DFT results

| Crystal | Space group | Theory | Result |
|---|---|---|---|
| nickel iron rhodium oxide (Ni$_2$FeRhO$_6$) | R3, No. 146 | r²SCAN+U | 15 component of the elastic stiffness tensor in Voigt notation 7.0 GPa |
| ScBe13 | Fm-3c | r2SCAN meta-GGA | 11 component of the elastic stiffness tensor in Voigt notation 321 GPa; 12 component of the elastic stiffness tensor in Voigt notation 12.1 GPa; 44 component of the elastic stiffness tensor in Voigt notation 111 GPa |